DFT results

r²SCAN+rVV10 with HSE06 band edges run on NbSe2Cl2 in P-1, niobium monovacancy (V_Nb) (remark: further charges may be stable) finished: unpaired electrons (charge -1) = 0.00, unpaired electrons (charge -2) = 1
r²SCAN with HSE06 band edges run on PtSi3As2 in P1, silicon monovacancy (V_Si), Wyckoff position 1a (0.19, 0.75, 0.84) (remark: further charges may be stable) finished: unpaired electrons (charge 0) = 0.00, unpaired electrons (charge -1) = 1, unpaired electrons (charge -2) = 0.00